Formula & Symmetry & Case & Method & Calculated largest energy gap near the Fermi level [eV] & Calculated occupied-unoccupied gap [eV] \\
\hline
HgZn₅S₃Se₃ & No. 156 & Mg substituting for Zn (site 1 of 5), substitution level 1/15 & GGA-PBEsol & 0.812 & 0.812 \\